Within HSE06, a substitutional Au impurity at the Si site (Au_{Si}) in 4H-SiC (4H polytype, charge 0, spin 3/2, on the hexagonal site of Si, about C3v symmetry, nucleus: C with 3 Si at 1.85 Å and 1 Au at 2.13 Å, 2.13 Å from the atom with the most spin) is found to have a principal ¹³C hyperfine coupling constant of smallest magnitude of 3.88 MHz, a ¹³C hyperfine tensor eigenvalue with the second-largest absolute value of 3.88 MHz, a ¹³C hyperfine tensor eigenvalue with the largest absolute value of 35.8 MHz and a core polarisation term of the ¹³C isotropic HFCC of -13.8 MHz. Within HSE06, a defect pair of substitutional Si and substitutional Mg (Si_{C}–Mg_{C}) in cubic diamond (C) (charge -1, spin 1/2, about Cs symmetry, nucleus: C with 4 C at 1.55 to 1.58 Å, 2.56 Å from the atom with the most spin, mean of 2 alike) is found to have a principal ¹³C hyperfine coupling constant of smallest magnitude of 15.6 MHz, a ¹³C hyperfine tensor eigenvalue with the second-largest absolute value of 15.6 MHz, a ¹³C hyperfine tensor eigenvalue with the largest absolute value of 20.1 MHz and a core polarisation term of the ¹³C isotropic HFCC of -1.03 MHz.